First-principles data

## BaZrO3 (I4/mcm), +2.25% shear strain between [100] and [001]
optPBE-vdW results
median of the energy distribution of optical transitions: 7.966 eV
elastic strain energy: 1.888 meV/atom
σ_shear: 1.834 GPa

## Rb2Na2Cu2SbP (Pm)
r2SCAN results
median of the energy distribution of optical transitions: 3.504 eV

## Na2TaVS4 (P-6m2)
r²SCANh results
median of the energy distribution of optical transitions: 3.779 eV

## Pb5ZnS3Te3 (P3m1)
PBEsol results
median of the energy distribution of optical transitions: 2.235 eV

## SeOCl2 (P21/m), at a pressure of 2 GPa
r²SCAN+rVV10 results
median of the energy distribution of optical transitions: 5.831 eV

## Al2SbP (I-42d)
TASK results
median of the energy distribution of optical transitions: 5.438 eV

## RaPtCl6 (R-3m), -0.75% biaxial strain parallel to (0001)
LAK results
median of the energy distribution of optical transitions: 7.669 eV

## Bi2Ge2O7 (C2/m)
LAK results
median of the energy distribution of optical transitions: 7.462 eV

## Ba3PbO4 (Amm2)
Hartree-Fock results
median of the energy distribution of optical transitions: 14.98 eV

## Ge3Si3C2 (Pmm2), -2.4% uniaxial strain along [001]
r2SCAN results
median of the energy distribution of optical transitions: 4.627 eV
elastic strain energy: 4.907 meV/atom
uniaxial stress (tension positive): -4.030 GPa

## filled β-cristobalite-type CsTaN2
r2SCAN results
median of the energy distribution of optical transitions: 5.311 eV

## montroydite (HgO) (Pnma)
MS1 results
median of the energy distribution of optical transitions: 5.462 eV

## Na3LaAs2 (P-3m1)
evGW0@r²SCAN results
remark: doubtful: the result may have an error that comes from the set-up or the analysis
median of the energy distribution of optical transitions: 4.361 eV

## Na4AlGaF10 (C2/m), strained +1.8% in shear between [100] and [010]
PBEsol results
median of the energy distribution of optical transitions: 14.46 eV
elastic strain energy: 0.196 meV/atom
σ_shear: 0.285 GPa

## AgAlO2 (Pna21), +0.5% uniaxial strain along [010]
PBEsol results
median of the energy distribution of optical transitions: 6.957 eV
elastic strain energy: 0.086 meV/atom
uniaxial stress (tension positive): 0.481 GPa

## MgHf2O5 (Cmcm)
r2SCAN results
median of the energy distribution of optical transitions: 10.01 eV